Computed values

| compound | functional | band edge's slope at 300 K (valence edge at a fixed lattice) [meV/K] | band edge's zero point shift (valence edge at a fixed lattice) [meV] | band edge's shift at 300 K (valence edge at a fixed lattice) [meV] |
|---|---|---|---|---|
| 2H-AlN | r²SCAN | 0.19 | 206 | 234 |